Crystal	System	Method	Remark	Axial ⁹¹Zr hyperfine coupling b (A∥ = a + 2b) [MHz]
monoclinic ZrO2	Ti_Zr-Ca_Zr associate, charge -1, spin 1/2, about C1 symmetry, nucleus: Zr with 7 O at 1.99 to 2.35 Å, 2.19 Å from the atom with the most spin	HSE06	this charge is never the stable one; the isotropic part lacks core polarization	-0.62